Relaxed structures from a DFT study of C on N's site next to Mg on Si's site in Si3N4 (P63/m)

They can include metastable forms and reference structures, such as a clean host or a free molecule. Learned potentials proposed many of the starting structures, and made any amorphous part.

A periodic cell (CMgN95Si71, net moment 1 μB), relaxed in HSE06:
168
Lattice="0 -13.1593 0 11.3963 -6.5797 0 -3.7988 6.5797 11.6104" pbc="T T T"
N 8.613 -15.33 0.718
Si 5.368 -14.697 0.713
Si 10.017 -14.312 0.713
N 5.115 -13.001 0.681
N 1.348 -11.206 0.72
N 8.975 -11.193 0.714
Si -0.217 -10.48 0.715
Si 7.357 -10.53 0.694
N -0.002 -8.773 0.684
N 4.783 -8.728 0.727
Si 1.588 -8.104 0.716
N 1.418 -6.385 0.718
N 9.013 -6.375 0.732
N 5.177 -4.638 0.736
Si 3.59 -3.932 0.73
N 1.001 -2.165 0.731
N 3.784 -2.223 0.728
Si 2.416 -1.162 0.727
N 7.592 -8.79 0.827
Si 9.179 -8.104 0.759
Si 6.209 -7.754 0.762
N 6.409 -10.997 1.955
Si 5.119 -12.023 2.124
N 0.033 -4.392 2.132
N 10.366 -17.536 2.166
Si 7.805 -15.819 2.173
N 6.221 -15.123 2.167
N 2.368 -13.375 2.178
N 10.01 -13.371 2.155
Si 2.162 -11.656 2.182
Si 9.827 -11.637 2.181
N 3.732 -10.985 2.181
Si 3.99 -9.289 2.165
N 2.411 -8.563 2.168
N 10.014 -8.543 2.227
N 6.205 -6.806 2.234
Si 1.39 -5.437 2.17
Si 8.986 -5.41 2.169
Si 6.018 -5.058 2.19
N 2.795 -4.429 2.178
N 7.602 -4.383 2.18
Si 0.22 -2.69 2.187
N 8.613 -15.313 3.624
Si 5.388 -14.663 3.621
Si 10.02 -14.29 3.622
N 5.164 -12.955 3.612
N 1.319 -11.219 3.632
N 9.124 -11.182 3.624
Mg 7.299 -10.596 3.579
Si -0.232 -10.469 3.627
N -0.005 -8.765 3.622
N 4.778 -8.777 3.629
Si 1.589 -8.106 3.623
N 1.421 -6.384 3.624
N 9.051 -6.337 3.633
N 5.181 -4.556 3.614
Si 3.584 -3.894 3.618
N 1.063 -2.213 3.623
N 3.803 -2.188 3.63
Si 2.43 -1.154 3.628
Si 9.314 -8.047 3.726
Si 6.085 -7.676 3.723
C 7.627 -8.533 4.46
Si 5.111 -12.04 5.099
Si 2.155 -11.661 5.082
N 3.731 -10.996 5.083
Si 3.983 -9.305 5.082
N 2.417 -8.563 5.079
N -1.386 -6.785 5.09
N 5.988 -6.673 5.112
Si 1.408 -5.445 5.079
Si 8.973 -5.38 5.08
Si -1.547 -5.053 5.051
Si 5.977 -4.958 5.087
N 0.055 -4.395 5.123
N 2.804 -4.418 5.072
N 7.59 -4.359 5.078
Si 0.317 -2.704 5.102
Si 7.811 -2.639 5.079
N 6.223 -1.955 5.082
N -1.187 -1.878 5.122
N 2.364 -0.219 5.088
N -1.033 2.21 5.09
N 6.423 -11.035 5.224
N 7.618 -8.688 5.981
N 8.616 -15.32 6.536
N 1.347 -11.208 6.546
N 8.99 -11.16 6.522
Si 7.364 -10.598 6.474
Si -0.218 -10.475 6.544
N 0 -8.77 6.544
N 4.802 -8.759 6.532
Si 1.591 -8.107 6.531
Si -1.374 -7.726 6.533
Si 6.114 -7.665 6.492
N 1.427 -6.387 6.53
N 9.002 -6.345 6.528
Si 3.575 -3.896 6.529
N 3.799 -2.197 6.534
Si -2.099 -1.452 6.491
Si 5.383 -1.532 6.544
N 5.128 -12.993 6.561
N 5.18 -4.538 6.554
N 1.078 -2.203 6.568
Si 2.442 -1.144 6.552
Si 5.178 -12.005 7.973
N 3.798 -10.966 7.985
N 6.592 -10.958 7.981
Si 4 -9.259 7.989
N 2.42 -8.562 7.983
N -1.413 -6.78 7.985
N 6.207 -6.788 7.957
Si 1.38 -5.435 7.976
Si -1.59 -5.057 7.981
Si 6.018 -5.038 7.977
N 0 -4.39 7.99
N 2.779 -4.414 7.966
N 7.606 -4.379 7.976
Si 0.226 -2.685 7.986
Si 7.811 -2.661 7.987
N -1.385 -1.969 7.959
N 6.227 -1.969 7.996
N 2.392 -0.202 8.005
Si -2.416 1.171 7.992
Si 2.205 1.517 7.991
N -1.02 2.181 7.995
N 7.597 -8.77 9.322
Si 7.397 -10.491 9.427
N -0.006 -8.775 9.438
N 4.812 -8.748 9.43
Si 1.583 -8.103 9.432
Si -1.384 -7.731 9.437
Si 6.211 -7.735 9.419
N 1.399 -6.384 9.419
N -2.42 -4.608 9.436
N 5.18 -4.62 9.421
Si 3.594 -3.917 9.407
N 1.005 -2.161 9.439
N 3.801 -2.197 9.447
Si -2.21 -1.512 9.419
Si 5.39 -1.516 9.446
N -2.392 0.205 9.427
N 5.225 0.211 9.434
N 1.373 1.959 9.447
Si -0.209 2.671 9.446
N -2.787 4.411 9.442
Si 2.42 -1.158 9.452
N 2.785 -4.42 10.823
Si 5.184 -12.007 10.884
N 3.802 -10.972 10.887
N 6.574 -10.97 10.874
Si 4.005 -9.255 10.884
N 2.418 -8.566 10.878
N -1.418 -6.788 10.887
N 6.201 -6.791 10.864
Si 1.377 -5.434 10.874
Si -1.59 -5.065 10.891
Si 6.006 -5.062 10.883
N -0.002 -4.385 10.887
N 7.598 -4.389 10.869
Si 0.202 -2.672 10.885
Si 7.8 -2.673 10.893
N -1.39 -1.98 10.866
N 6.21 -1.973 10.908
N 2.408 -0.221 10.914
Si -2.423 1.151 10.886
Si 2.215 1.504 10.895
N -1.016 2.159 10.888

A periodic cell (CMgN95Si71, charge -1), relaxed in HSE06:
168
Lattice="0 -13.1593 0 11.3963 -6.5797 0 -3.7988 6.5797 11.6104" pbc="T T T"
N 8.614 -15.326 0.715
Si 5.368 -14.691 0.716
Si 10.025 -14.316 0.705
N 5.118 -12.996 0.686
N 1.357 -11.204 0.717
N 8.978 -11.201 0.712
Si -0.207 -10.474 0.706
Si 7.362 -10.531 0.708
N 0.009 -8.77 0.669
N 4.787 -8.724 0.727
Si 1.596 -8.099 0.713
N 1.423 -6.38 0.715
N 9.021 -6.369 0.728
N 5.181 -4.636 0.737
Si 3.594 -3.932 0.731
N 0.995 -2.161 0.734
N 3.783 -2.22 0.728
Si 2.412 -1.162 0.729
N 7.594 -8.789 0.812
Si 9.181 -8.101 0.768
Si 6.215 -7.749 0.771
N 6.431 -11.003 1.977
N 10.032 -13.384 2.144
Si 5.134 -12.015 2.136
N 0.031 -4.388 2.127
N 10.374 -17.51 2.153
Si 7.807 -15.814 2.173
N 6.221 -15.119 2.167
N 2.367 -13.373 2.178
Si 2.173 -11.651 2.181
Si 9.828 -11.653 2.181
N 3.742 -10.977 2.181
Si 4.004 -9.277 2.178
N 2.415 -8.559 2.166
N 10 -8.537 2.235
N 6.221 -6.803 2.237
Si 1.387 -5.43 2.169
Si 9.003 -5.397 2.166
Si 6.028 -5.064 2.194
N 2.798 -4.43 2.177
N 7.609 -4.375 2.173
Si 0.198 -2.68 2.193
N 8.614 -15.306 3.624
Si 5.383 -14.664 3.622
Si 10.026 -14.289 3.621
N 5.143 -12.963 3.612
N 9.119 -11.254 3.616
N 1.324 -11.217 3.63
Si -0.228 -10.466 3.623
Mg 7.329 -10.515 3.609
N 0.003 -8.762 3.622
N 4.784 -8.753 3.631
Si 1.595 -8.102 3.622
N 1.422 -6.379 3.623
N 9.106 -6.298 3.615
N 5.188 -4.549 3.613
Si 3.588 -3.898 3.619
N 1.058 -2.211 3.623
N 3.799 -2.192 3.63
Si 2.424 -1.155 3.628
Si 9.242 -8.036 3.74
Si 6.162 -7.689 3.747
C 7.63 -8.582 4.387
Si -1.553 -5.062 5.047
Si 5.113 -12.047 5.101
Si 2.162 -11.656 5.08
N 3.735 -10.991 5.082
Si 3.998 -9.296 5.075
N 2.42 -8.562 5.08
N -1.369 -6.796 5.097
N 5.952 -6.667 5.127
Si 1.403 -5.44 5.079
Si 8.977 -5.378 5.065
Si 5.975 -4.968 5.092
N 0.051 -4.392 5.122
N 2.808 -4.424 5.073
N 7.589 -4.357 5.077
Si 0.294 -2.695 5.097
Si 7.809 -2.639 5.078
N 6.221 -1.951 5.084
N -1.201 -1.87 5.116
N 2.36 -0.217 5.087
N -1.031 2.225 5.091
N 6.439 -11.09 5.229
N 7.601 -8.717 6.012
N 8.615 -15.32 6.538
N 1.349 -11.207 6.545
N 8.99 -11.163 6.519
Si 7.361 -10.57 6.459
Si -0.215 -10.474 6.543
N 4.807 -8.764 6.534
Si 1.595 -8.105 6.53
Si 9.259 -8.044 6.472
Si -1.37 -7.73 6.536
Si 6.132 -7.671 6.485
N 1.427 -6.384 6.532
N 8.994 -6.344 6.518
Si 3.574 -3.898 6.531
N 3.791 -2.199 6.534
Si 5.376 -1.535 6.546
Si 2.436 -1.145 6.549
N 5.102 -13.003 6.567
N 0.006 -8.77 6.554
N 5.184 -4.522 6.56
N 1.072 -2.202 6.564
N -1.393 -1.965 7.949
Si 5.182 -12.005 7.969
N 3.798 -10.967 7.988
N 6.592 -10.962 7.978
Si 4.005 -9.26 7.984
N 2.423 -8.56 7.985
N -1.411 -6.78 7.987
N 6.202 -6.786 7.958
Si 1.377 -5.432 7.978
Si -1.594 -5.055 7.972
Si 6.017 -5.04 7.976
N -0.001 -4.387 7.992
N 2.779 -4.416 7.97
N 7.605 -4.378 7.978
Si 0.215 -2.678 7.98
Si 7.809 -2.661 7.988
N 6.226 -1.967 7.998
N 2.384 -0.203 8.004
Si -2.418 1.166 7.981
Si 2.207 1.517 7.99
N -1.02 2.179 7.993
N 7.597 -8.769 9.322
Si 7.396 -10.492 9.418
N -0.005 -8.775 9.439
N 4.812 -8.747 9.43
Si 1.585 -8.101 9.431
Si -1.383 -7.73 9.438
Si 6.212 -7.733 9.413
N 1.399 -6.382 9.422
N -2.419 -4.608 9.433
N 5.181 -4.618 9.422
Si 3.594 -3.917 9.412
N 1.003 -2.16 9.435
N 3.799 -2.196 9.444
Si -2.209 -1.512 9.411
Si 5.389 -1.514 9.449
N -2.391 0.207 9.423
N 5.223 0.212 9.434
N 1.374 1.96 9.447
Si -0.208 2.67 9.443
N -2.787 4.412 9.443
Si 2.418 -1.157 9.452
N 2.787 -4.419 10.829
Si 5.188 -12.005 10.883
N 3.804 -10.97 10.884
N 6.579 -10.968 10.869
Si 4.006 -9.253 10.883
N 2.418 -8.563 10.879
N -1.417 -6.788 10.887
N 6.205 -6.791 10.859
Si 1.381 -5.431 10.879
Si -1.586 -5.064 10.887
Si 6.007 -5.063 10.883
N 0.001 -4.383 10.886
N 7.6 -4.388 10.866
Si 0.206 -2.669 10.887
Si 7.798 -2.671 10.896
N -1.385 -1.975 10.861
N 6.21 -1.971 10.909
N 2.407 -0.219 10.914
Si -2.421 1.152 10.882
Si 2.218 1.504 10.896
N -1.013 2.16 10.887

A periodic cell (CMgN95Si71, charge -2, net moment 1 μB), relaxed in HSE06:
168
Lattice="0 -13.1593 0 11.3963 -6.5797 0 -3.7988 6.5797 11.6104" pbc="T T T"
N 8.614 -15.339 0.744
Si 5.377 -14.684 0.731
Si 10.032 -14.321 0.744
N 5.223 -12.963 0.736
N 1.365 -11.219 0.72
N 8.967 -11.189 0.719
Si -0.209 -10.494 0.732
Si 7.387 -10.488 0.732
N 0.007 -8.781 0.697
N 4.901 -8.808 0.687
N 7.618 -8.778 0.73
Si 1.625 -8.105 0.694
Si 9.195 -8.098 0.72
Si 6.239 -7.741 0.717
N 1.402 -6.368 0.671
N 8.968 -6.385 0.706
N 5.163 -4.615 0.715
Si 3.584 -3.897 0.706
N 1.014 -2.156 0.717
N 3.789 -2.183 0.706
Si 2.415 -1.139 0.724
N 2.515 -8.677 1.952
N 10.376 -17.656 2.149
Si 4.033 -9.282 2.134
Si 1.369 -5.407 2.136
N -0.028 -4.356 2.11
N 2.778 -4.372 2.144
Si 7.777 -15.833 2.183
N 6.182 -15.165 2.174
N 2.389 -13.358 2.177
N 9.958 -13.361 2.18
Si 5.2 -12.031 2.193
Si 2.221 -11.616 2.179
Si 9.805 -11.643 2.173
N 3.835 -11.009 2.188
N 6.598 -11.005 2.184
N 10.026 -8.519 2.174
N 6.178 -6.795 2.173
Si 8.949 -5.443 2.162
Si 5.985 -5.071 2.176
N 7.576 -4.393 2.172
Si 0.204 -2.663 2.167
N 8.487 -15.271 3.633
Si 5.375 -14.708 3.638
Si 9.973 -14.344 3.63
N 5.246 -12.987 3.637
N 1.37 -11.18 3.627
N 8.982 -11.176 3.63
Si -0.266 -10.528 3.623
Si 7.394 -10.491 3.633
N -0.239 -8.893 3.623
N 4.82 -8.788 3.63
N 7.591 -8.776 3.627
Mg 1.602 -8.317 3.628
Si 9.174 -8.093 3.62
Si 6.193 -7.751 3.629
N 8.956 -6.38 3.62
C 1.369 -6.305 3.629
N 5.143 -4.628 3.628
Si 3.551 -3.917 3.629
N 1.011 -2.173 3.623
N 3.781 -2.198 3.632
Si 2.411 -1.148 3.626
Si 5.2 -12.033 5.08
Si 2.222 -11.617 5.075
N 3.836 -11.01 5.079
N 6.597 -11.006 5.083
Si 4.034 -9.283 5.127
N -1.437 -6.781 5.079
N 6.176 -6.795 5.086
Si 1.368 -5.406 5.123
Si 8.949 -5.441 5.077
Si -1.592 -5.062 5.088
Si 5.986 -5.071 5.081
N -0.028 -4.356 5.146
N 2.778 -4.372 5.113
N 7.576 -4.392 5.078
Si 0.203 -2.663 5.079
Si 7.777 -2.673 5.082
N 6.181 -2.005 5.103
N -1.371 -1.939 5.063
N 2.391 -0.199 5.076
N -1.02 2.085 5.097
N 2.516 -8.676 5.303
N 8.612 -15.334 6.523
N 5.225 -12.965 6.541
N 1.366 -11.22 6.534
N 8.965 -11.19 6.541
Si -0.207 -10.492 6.513
Si 7.386 -10.488 6.536
N 7.616 -8.778 6.523
Si 9.193 -8.096 6.516
Si -1.363 -7.739 6.516
Si 6.238 -7.742 6.543
N 8.965 -6.384 6.53
N 5.164 -4.615 6.542
N 1.015 -2.157 6.527
Si 5.378 -1.526 6.548
Si 2.415 -1.142 6.528
N 0.009 -8.779 6.552
N 4.901 -8.812 6.575
Si 1.627 -8.104 6.561
N 1.402 -6.367 6.588
Si 3.584 -3.899 6.551
N 3.79 -2.185 6.562
Si 5.177 -12.003 7.981
N 3.799 -10.966 7.988
N 6.584 -10.995 7.988
Si 4.015 -9.246 7.994
N -1.41 -6.785 7.977
N 6.193 -6.782 7.991
Si 1.377 -5.428 8.013
Si -1.589 -5.061 7.983
Si 6.008 -5.061 7.986
N -0.001 -4.381 8.009
N 2.778 -4.398 8.005
N 7.595 -4.38 7.973
Si 0.216 -2.67 7.977
Si 7.815 -2.669 7.977
N -1.363 -1.96 7.955
N 6.226 -1.974 7.992
N 2.402 -0.202 7.985
Si -2.425 1.159 7.965
Si 2.209 1.521 7.978
N -1.021 2.174 7.971
N 2.443 -8.53 8.05
Si 7.388 -10.486 9.436
N 0.006 -8.769 9.439
N 7.602 -8.772 9.413
Si -1.37 -7.728 9.427
Si 6.223 -7.734 9.443
N -2.427 -4.613 9.434
N 5.172 -4.612 9.438
Si 3.589 -3.907 9.447
N 1.031 -2.175 9.42
N 3.806 -2.193 9.448
Si -2.203 -1.511 9.399
Si 5.393 -1.518 9.438
Si 2.425 -1.154 9.431
N -2.4 0.211 9.402
N 5.205 0.204 9.43
N 1.369 1.965 9.43
Si -0.211 2.678 9.418
N -2.774 4.412 9.427
N 4.828 -8.759 9.454
Si 1.597 -8.091 9.464
N 1.401 -6.369 9.469
N -1.358 -1.949 10.814
Si 5.174 -12.004 10.878
N 3.797 -10.964 10.882
N 6.579 -10.993 10.882
Si 4.015 -9.25 10.899
N 2.428 -8.554 10.909
N -1.402 -6.779 10.877
N 6.187 -6.787 10.893
Si 1.375 -5.419 10.908
Si -1.59 -5.056 10.887
Si 6.011 -5.064 10.889
N -0.002 -4.381 10.896
N 2.785 -4.412 10.893
N 7.598 -4.381 10.856
Si 0.214 -2.663 10.879
Si 7.816 -2.672 10.878
N 6.236 -1.961 10.882
N 2.399 -0.202 10.879
Si -2.419 1.151 10.857
Si 2.207 1.519 10.88
N -1.023 2.185 10.863

A periodic cell (CMgN95Si71, net moment 1 μB), relaxed in DD-r2SCAN (24.8% exact exchange):
168
Lattice="0 -13.1054 0 11.3496 -6.5527 0 -3.7832 6.5527 11.5686" pbc="T T T"
N 8.577 -15.266 0.716
Si 5.346 -14.631 0.711
Si 9.975 -14.252 0.711
N 5.097 -12.942 0.679
N 1.346 -11.158 0.718
N 8.943 -11.145 0.712
Si 7.332 -10.484 0.693
Si -0.212 -10.435 0.712
N -0.001 -8.734 0.683
N 4.763 -8.691 0.725
Si 1.581 -8.066 0.714
N 1.413 -6.353 0.715
N 8.977 -6.344 0.73
N 5.159 -4.617 0.733
Si 3.579 -3.913 0.727
N 0.997 -2.155 0.728
N 3.77 -2.21 0.726
Si 2.406 -1.156 0.724
N 7.563 -8.75 0.823
Si 9.143 -8.065 0.757
Si 6.183 -7.721 0.76
N 6.388 -10.95 1.949
N 9.971 -13.316 2.148
Si 5.102 -11.968 2.117
N 0.035 -4.371 2.125
N 10.327 -17.46 2.159
Si 7.772 -15.75 2.166
N 6.194 -15.057 2.16
N 2.359 -13.32 2.17
Si 2.155 -11.609 2.174
Si 9.79 -11.589 2.173
N 3.718 -10.937 2.173
Si 3.971 -9.247 2.157
N 2.399 -8.524 2.161
N 9.974 -8.504 2.218
N 6.179 -6.777 2.226
Si 1.387 -5.41 2.163
Si 8.952 -5.383 2.162
Si 5.996 -5.036 2.183
N 2.787 -4.407 2.171
N 7.572 -4.362 2.172
Si 0.219 -2.677 2.179
N 8.577 -15.248 3.611
Si 5.366 -14.598 3.608
Si 9.978 -14.231 3.609
N 5.143 -12.897 3.599
N 1.318 -11.171 3.62
N 9.092 -11.135 3.611
Mg 7.274 -10.558 3.567
Si -0.227 -10.424 3.614
N -0.004 -8.726 3.609
N 4.756 -8.739 3.616
Si 1.582 -8.068 3.61
N 1.417 -6.352 3.612
N 9.013 -6.306 3.621
N 5.164 -4.536 3.602
Si 3.574 -3.876 3.605
N 1.057 -2.202 3.61
N 3.789 -2.177 3.617
Si 2.419 -1.149 3.615
Si 9.281 -8.007 3.711
Si 6.055 -7.642 3.708
C 7.596 -8.498 4.438
Si -1.539 -5.031 5.034
Si 5.093 -11.986 5.081
Si 2.148 -11.613 5.064
N 3.717 -10.948 5.065
Si 3.964 -9.264 5.065
N 2.405 -8.524 5.061
N -1.378 -6.757 5.072
N 5.968 -6.646 5.093
Si 1.406 -5.418 5.061
Si 8.938 -5.352 5.062
Si 5.955 -4.939 5.069
N 0.057 -4.373 5.104
N 2.797 -4.397 5.054
N 7.56 -4.338 5.061
Si 0.314 -2.69 5.083
Si 7.777 -2.624 5.061
N -1.184 -1.866 5.104
N 6.196 -1.942 5.064
N 2.355 -0.218 5.07
N -1.026 2.205 5.072
N 6.402 -10.988 5.206
N 7.587 -8.652 5.968
N 8.58 -15.256 6.512
N 5.108 -12.934 6.538
N 1.345 -11.16 6.523
N 8.957 -11.112 6.499
Si 7.338 -10.55 6.451
Si -0.214 -10.43 6.52
N 0.002 -8.731 6.521
N 4.782 -8.722 6.508
Si 1.584 -8.068 6.508
Si -1.369 -7.693 6.509
Si 6.089 -7.633 6.469
N 1.423 -6.356 6.507
N 8.966 -6.314 6.505
N 5.163 -4.519 6.531
Si 3.565 -3.878 6.506
N 1.073 -2.192 6.545
N 3.785 -2.185 6.511
Si 5.361 -1.519 6.52
Si -2.09 -1.441 6.469
Si 2.431 -1.14 6.528
Si 5.16 -11.951 7.945
N 6.183 -6.76 7.928
Si 1.378 -5.408 7.948
Si 5.996 -5.017 7.949
N 2.771 -4.392 7.939
N 7.576 -4.358 7.948
N -1.379 -1.957 7.931
N 3.783 -10.918 7.957
N 6.568 -10.908 7.952
Si 3.982 -9.218 7.961
N 2.409 -8.523 7.955
N -1.406 -6.751 7.957
Si -1.581 -5.036 7.952
N 0.002 -4.369 7.962
Si 0.224 -2.67 7.958
Si 7.778 -2.646 7.959
N 6.2 -1.957 7.967
N 2.384 -0.202 7.976
Si -2.404 1.171 7.964
Si 2.198 1.511 7.962
N -1.013 2.176 7.966
N 7.568 -8.731 9.291
Si 7.37 -10.446 9.393
N -0.005 -8.737 9.404
N 4.792 -8.711 9.396
Si 1.578 -8.064 9.398
Si -1.378 -7.698 9.404
Si 6.186 -7.702 9.385
N 1.395 -6.352 9.386
N -2.407 -4.587 9.402
N 5.163 -4.599 9.387
Si 3.583 -3.899 9.375
N 1.001 -2.151 9.405
N 3.787 -2.185 9.413
Si -2.2 -1.5 9.386
Si 5.369 -1.505 9.413
Si 2.41 -1.152 9.418
N -2.381 0.21 9.393
N 5.204 0.215 9.401
N 1.371 1.953 9.413
Si -0.204 2.662 9.412
N -2.776 4.394 9.408
Si 5.166 -11.952 10.845
N 3.788 -10.924 10.848
N 6.551 -10.921 10.834
Si 3.987 -9.214 10.845
N 2.408 -8.526 10.839
N -1.411 -6.76 10.848
N 6.177 -6.762 10.825
Si 1.375 -5.407 10.836
Si 5.984 -5.041 10.844
N 0 -4.364 10.848
N 2.777 -4.398 10.785
N 7.569 -4.368 10.83
Si 0.2 -2.658 10.847
N -1.385 -1.968 10.827
Si -2.409 1.151 10.847
N -1.008 2.154 10.849
Si -1.581 -5.044 10.852
Si 7.767 -2.659 10.854
N 6.184 -1.961 10.869
N 2.4 -0.219 10.875
Si 2.209 1.499 10.856

A periodic cell (CMgN95Si71, charge -1), relaxed in DD-r2SCAN (24.8% exact exchange):
168
Lattice="0 -13.1054 0 11.3496 -6.5527 0 -3.7832 6.5527 11.5686" pbc="T T T"
N 8.577 -15.263 0.713
Si 5.344 -14.627 0.714
Si 9.982 -14.259 0.704
N 5.097 -12.939 0.684
N 1.353 -11.158 0.715
N 8.944 -11.155 0.71
Si 7.335 -10.487 0.707
Si -0.204 -10.431 0.704
N 0.009 -8.733 0.668
N 4.766 -8.689 0.725
Si 1.588 -8.063 0.711
N 1.416 -6.351 0.713
N 8.984 -6.339 0.726
N 5.162 -4.616 0.735
Si 3.581 -3.914 0.729
N 0.99 -2.154 0.732
N 3.767 -2.21 0.726
Si 2.4 -1.158 0.727
N 7.563 -8.751 0.808
Si 9.142 -8.064 0.765
Si 6.187 -7.718 0.768
N 6.408 -10.959 1.971
N 10.333 -17.436 2.146
N 9.99 -13.331 2.137
Si 5.114 -11.963 2.129
N 0.031 -4.369 2.12
Si 7.772 -15.748 2.165
N 6.193 -15.056 2.161
N 2.357 -13.319 2.17
Si 2.164 -11.605 2.173
Si 9.788 -11.606 2.173
N 3.726 -10.931 2.173
Si 3.984 -9.237 2.17
N 2.402 -8.522 2.159
N 9.958 -8.5 2.226
N 6.193 -6.775 2.229
Si 1.383 -5.405 2.162
Si 8.967 -5.372 2.159
Si 6.003 -5.044 2.186
N 2.788 -4.409 2.17
N 7.577 -4.356 2.165
Si 0.195 -2.669 2.185
N 8.576 -15.244 3.612
Si 5.359 -14.6 3.61
Si 9.982 -14.231 3.609
N 5.121 -12.907 3.6
N 1.32 -11.171 3.617
N 9.086 -11.21 3.604
Mg 7.301 -10.48 3.598
Si -0.224 -10.422 3.611
N 0.002 -8.726 3.609
N 4.76 -8.718 3.618
Si 1.586 -8.065 3.61
N 1.416 -6.349 3.611
N 9.069 -6.269 3.603
N 5.168 -4.53 3.601
Si 3.576 -3.882 3.607
N 1.051 -2.203 3.61
N 3.782 -2.182 3.618
Si 2.412 -1.152 3.616
Si 9.206 -7.999 3.725
Si 6.131 -7.658 3.732
C 7.597 -8.548 4.358
Si 8.942 -5.353 5.047
Si -1.546 -5.043 5.03
Si 5.093 -11.995 5.083
Si 2.153 -11.611 5.063
N 3.719 -10.945 5.064
Si 3.977 -9.257 5.057
N 2.406 -8.524 5.062
N -1.363 -6.769 5.079
N 5.928 -6.642 5.109
Si 1.399 -5.414 5.061
Si 5.951 -4.951 5.074
N 0.051 -4.372 5.103
N 2.798 -4.404 5.056
N 7.557 -4.339 5.059
Si 0.288 -2.682 5.079
Si 7.774 -2.627 5.06
N -1.199 -1.861 5.099
N 6.193 -1.94 5.066
N 2.35 -0.218 5.069
N -1.025 2.218 5.073
N 6.416 -11.046 5.213
N 7.569 -8.681 6.001
Si 7.334 -10.525 6.437
Si 9.219 -8.008 6.45
N 8.578 -15.257 6.515
N 5.08 -12.946 6.545
N 1.345 -11.162 6.522
N 8.955 -11.116 6.497
Si -0.212 -10.431 6.52
N 0.006 -8.733 6.531
N 4.785 -8.729 6.511
Si 1.587 -8.068 6.507
Si -1.366 -7.699 6.513
Si 6.104 -7.642 6.462
N 1.421 -6.355 6.509
N 8.957 -6.315 6.495
N 5.165 -4.505 6.536
Si 3.563 -3.882 6.508
N 1.064 -2.193 6.54
N 3.775 -2.189 6.511
Si 5.352 -1.524 6.523
Si 2.423 -1.142 6.526
Si 5.162 -11.953 7.942
N 6.176 -6.76 7.93
Si 1.373 -5.406 7.95
Si -1.586 -5.035 7.944
Si 5.993 -5.021 7.948
N 2.77 -4.395 7.943
N -1.389 -1.955 7.922
N 3.782 -10.922 7.96
N 6.567 -10.915 7.95
Si 3.985 -9.221 7.956
N 2.411 -8.523 7.957
N -1.405 -6.754 7.959
N -0.001 -4.369 7.964
N 7.574 -4.359 7.95
Si 0.211 -2.666 7.952
Si 7.774 -2.649 7.959
N 6.198 -1.957 7.969
N 2.375 -0.204 7.976
Si -2.407 1.165 7.953
Si 2.198 1.508 7.962
N -1.014 2.173 7.964
N 7.566 -8.732 9.292
Si 7.368 -10.448 9.385
N -0.006 -8.738 9.406
N 4.79 -8.712 9.396
Si 1.577 -8.064 9.398
Si -1.38 -7.699 9.404
Si 6.184 -7.703 9.379
N 1.393 -6.352 9.389
N -2.407 -4.589 9.4
N 5.161 -4.599 9.389
Si 3.582 -3.9 9.38
N 0.996 -2.152 9.402
N 3.783 -2.186 9.41
Si -2.201 -1.502 9.378
Si 5.366 -1.505 9.415
Si 2.406 -1.154 9.419
N -2.381 0.209 9.39
N 5.201 0.214 9.401
N 1.37 1.952 9.413
Si -0.205 2.66 9.41
N -2.778 4.393 9.409
Si 5.168 -11.952 10.844
N 3.787 -10.924 10.846
N 6.553 -10.921 10.831
Si 3.986 -9.214 10.844
N 2.406 -8.525 10.841
N -1.412 -6.762 10.849
N 6.179 -6.764 10.82
Si 1.376 -5.406 10.841
Si -1.579 -5.045 10.848
Si 5.983 -5.044 10.844
N 0.001 -4.364 10.847
N 2.777 -4.399 10.792
N 7.569 -4.369 10.828
Si 0.202 -2.657 10.848
N -1.382 -1.965 10.823
Si -2.41 1.151 10.843
N -1.008 2.154 10.849
Si 7.763 -2.659 10.857
N 6.182 -1.961 10.87
N 2.397 -0.22 10.875
Si 2.209 1.497 10.857
